Calculated properties

r2SCAN gives Al2Ca2MgTl4 (C2/m) (remark: doubtful: the cell and its end members may not have kept one structure) an energy of mixing from Ca3Tl4Al2 and Mg3Tl4Al2 in the C2/m structure of -17.71 meV/atom.